First-principles data

Compound & Symmetry & System & Functional & Remark & Vacuum work function [eV] \\
\hline
TaIr2 & - & (010) film, about 12 Å thick, with Rh for the outermost Ir & GGA-PBEsol & - & 4.78 \\
Nb$_2$CN (11$\bar{2}$0) surface & P6$_3$/mmc, no. 194 & 6.2 Å film & r²SCAN & - & 3.69 \\
TiWO$_3$ (100) surface & C2/m, no. 12 & 10.4 Å film & r²SCAN & - & 4.03 \\
HfTa$_2$Ge$_2$ (101) surface & P4/mbm, no. 127 & 12.5 Å film & vdW-DF3-opt1 & - & 4.14 \\
AuAl (100) surface & Pnma, no. 62 & 6.2 Å film & GGA-PBEsol & - & 4.36 \\
WRuNi$_2$ (100) surface & I4/mmm, no. 139 & 3.6 Å film & WC & - & 4.40 \\
IrAg$_2$CuAl$_4$ (11$\bar{2}$0) surface & P3m1, no. 156 & 8.4 Å film & HSE06 & doubtful: the cells may differ in a second way, such as a distortion that only some of them made, so their differences needn't come from the stated change & 4.48 \\
RuB (110) surface & I4$_1$md, no. 109 & 7.0 Å film & r²SCAN & - & 4.25 \\
Mn$_2$Fe$_4$Co (11$\bar{2}$0) surface & R3m, no. 160 & 3.6 Å film & r²SCAN & - & 3.79 \\
Hf2InC & R3m & (11-20) surface, 8.2 Å film & r²SCAN & - & 3.36 \\
RbKPtTe$_2$ (100) surface & Imm2, no. 44 & 6.0 Å film & GGA-PBEsol & - & 3.54 \\
MgAu$_7$Al$_2$ (110) surface & I4/mmm, no. 139 & 4.3 Å film & r²SCAN & - & 4.50 \\
Mg2Si & P-62m & (10-10) surface, 12.2 Å film & r2SCAN+rVV10 & - & 3.65 \\
La$_2$Sc$_2$Ge$_2$N (100) surface & I4/mmm, no. 139 & 6.5 Å film & GGA-PBEsol & - & 3.15 \\
UPS (100) surface & P4/nmm, no. 129 & 3.7 Å film & r²SCAN & - & 4.54 \\
Mg$_4$NbPd$_5$ (110) surface & P4/mmm, no. 123 & 8.3 Å film & HSEsol & - & 4.08 \\
Ta$_2$AlO$_6$ (001) surface & P4$_2$/mnm, no. 136 & 8.9 Å film & vdW-DF2 & - & 4.81 \\
Sr2Mg6Sn3 & P-62m & (10-10) surface, 7.5 Å film & GGA-PBEsol & - & 3.53 \\
MgGa2 & P63/mmc & (0001) surface, 10.2 Å film & HISS & - & 4.60 \\
SnGeSSe (100) surface & Pmmn, no. 59 & 6.0 Å film & HSE06 & doubtful & 4.19 \\
Mg$_5$Rh$_6$Bi (010) surface & Cmmm, no. 65 & 6.6 Å film & r2SCAN+SOC & - & 4.34 \\
MnAu3 & - & (0001) film, about 9 Å thick & r²SCAN & not the ground state & 4.87 \\
Hf$_2$ZrTiN$_4$ (11$\bar{2}$0) surface & R$\bar{3}$m, no. 166 & 7.9 Å film & optPBE-vdW & - & 3.68 \\
RhNbO$_4$ (100) surface & I4$_1$md, no. 109 & 10.1 Å film & r²SCAN & - & 6.16 \\